{"compound": "BNbO4", "space_group": "No. 141", "method": "PBEsol", "hole mass (harmonic mean over directions) [m_e]": 1.893}
{"compound": "Zr3Si5C8", "space_group": "No. 156", "system": "uniaxial [0001] strain of +2%", "method": "LDA", "hole mass (harmonic mean over directions) [m_e]": 0.342}
{"compound": "ScGe2SbTe5", "space_group": "No. 156", "system": "(0001)-plane biaxial strain: -2.4%", "method": "rev-vdW-DF2", "remark": "doubtful: the gap is so narrow that the bands may be inverted", "hole mass (harmonic mean over directions) [m_e]": 0.126}
{"compound": "Sc3PO7", "space_group": "R3m", "method": "r²SCAN+rVV10", "hole mass (harmonic mean over directions) [m_e]": 2.886}
{"compound": "TiSnPb2O6", "space_group": "No. 225", "method": "PBE+U", "remark": "doubtful", "hole mass (harmonic mean over directions) [m_e]": 1.532}
{"compound": "MoWS2Te2", "system": "nanosheet, +1.2% in-plane biaxial strain", "method": "rev-vdW-DF2", "remark": "doubtful", "hole mass (harmonic mean over directions) [m_e]": 0.541}
{"compound": "LaLiTi2O6", "space_group": "P4/mmm", "method": "r²SCAN+D3(BJ)", "remark": "doubtful", "hole mass (harmonic mean over directions) [m_e]": 1.220}
{"compound": "CdZnGeSiO6", "space_group": "No. 146", "system": "ε = +3% along [0001], all other strain components zero", "method": "r2SCAN", "remark": "doubtful", "hole mass (harmonic mean over directions) [m_e]": 2.414}
{"compound": "GaInS2", "system": "nanosheet, +1% in-plane biaxial strain", "method": "PBEsol", "remark": "doubtful", "hole mass (harmonic mean over directions) [m_e]": 3.753}
{"compound": "GaIn3O6", "space_group": "No. 146", "method": "PBE+D3(BJ)", "remark": "doubtful", "hole mass (harmonic mean over directions) [m_e]": 1.720}
{"compound": "MgS", "space_group": "No. 186", "method": "r2SCAN", "hole mass (harmonic mean over directions) [m_e]": 0.821}
{"compound": "YIn4N5", "space_group": "I4/m", "system": "+1.5% biaxial strain in the (001) plane", "method": "mBJ", "hole mass (harmonic mean over directions) [m_e]": 0.638}
{"compound": "Sc4AsN3", "space_group": "Cm", "method": "r2SCAN", "remark": "doubtful", "hole mass (harmonic mean over directions) [m_e]": 1.072}
{"compound": "NbBiBa2O6", "space_group": "No. 225", "method": "PBEsol", "hole mass (harmonic mean over directions) [m_e]": 0.336}
{"compound": "TaNbSe2S2I4", "system": "sheet, +0.75% uniaxial strain in its plane, at right angles to a shortest lattice vector", "method": "PBEsol", "remark": "doubtful", "hole mass (harmonic mean over directions) [m_e]": 1.473}
{"compound": "Ti2SnBaO6", "space_group": "No. 123", "method": "PBE", "remark": "doubtful", "hole mass (harmonic mean over directions) [m_e]": 0.858}
{"compound": "ZnCd2MgO4", "space_group": "No. 47", "method": "r2SCAN", "remark": "doubtful", "hole mass (harmonic mean over directions) [m_e]": 0.681}
{"compound": "Al2GaIn2P5", "space_group": "No. 8", "method": "PBE", "hole mass (harmonic mean over directions) [m_e]": 0.249}
{"compound": "Cs2Pb2Cl3I3", "space_group": "Pmm2", "system": "at 1.5 GPa", "method": "PBE", "hole mass (harmonic mean over directions) [m_e]": 0.238}
{"compound": "B-Ta2O5", "system": "under an applied pressure of 2 GPa", "method": "PBEsol", "remark": "doubtful", "hole mass (harmonic mean over directions) [m_e]": 4.244}
{"compound": "KLiH2S2", "space_group": "P-4m2", "system": "at 12 GPa", "method": "r2SCAN", "hole mass (harmonic mean over directions) [m_e]": 1.101}
{"compound": "orthorhombic tridymite (SiO2)", "space_group": "No. 20", "system": "uniaxial [010] strain of -1%", "method": "PBE", "remark": "doubtful", "hole mass (harmonic mean over directions) [m_e]": 2.304}
{"compound": "MoWTe4", "space_group": "No. 187", "method": "SCAN", "hole mass (harmonic mean over directions) [m_e]": 0.499}
{"compound": "TiPbSr2O6", "space_group": "No. 99", "method": "PBEsol", "hole mass (harmonic mean over directions) [m_e]": 1.513}